Calculated properties

chlorine at the asymmetric (10 -6 -4 1)/(8 -6 -2 -9) grain boundary with 70° misorientation in hexagonal close-packed ruthenium, energetically lowest configuration sampled, 1.99 solute atoms per square nanometre
functional: GGA-PBEsol
remark: not checked against measurements; the solute changed the boundary's structure
mean solute segregation energy relative to the most stable bulk Ru site (negative for binding): -3.25 eV